Computed values

| Formula | Space group | System | Functional | Result |
|---|---|---|---|---|
| cubic bismuth rhodium telluride (BiRhTe) | No. 198 | temperature: 600, bands: hse06, carriers: holes, doping: 19 | perturbation theory (r2SCAN) | AMSET input high-frequency relative permittivity 31.9 |
| tetragonal intermetallic Dy2Pt2Pb | No. 127 | - | DFT-r2SCAN | mean atomic volume 22.2 Å³ per atom |